Calculated properties

Formula & Symmetry & System & Method & Result \\
\hline
Sn$_{3}$InIr$_{2}$Ca$_{2}$ & Cm & (010)-oriented surface, 8.7 Å thick layer & PBEsol & E$_{surf}$ 1.20 J/m² \\
Y5Ru2O12 & C2/m & - & HLE17 & computed energy band gap 0.87 eV \\
Zr$_{7}$HfS$_{4}$ & C2/m & pair in the close arrangement & MACE-MPA-0 (machine-learned potential) & defect pairing energy (negative when pairing is favourable) -0.004 eV \\
MoSrF$_{6}$ & P312 & - & HSE06 & computed largest E$_{g}$ near the Fermi energy 4.074 eV; computed E$_{LUMO}$ − E$_{HOMO}$ 2.280 eV; maximum local spin moment 1.298 Bohr magnetons \\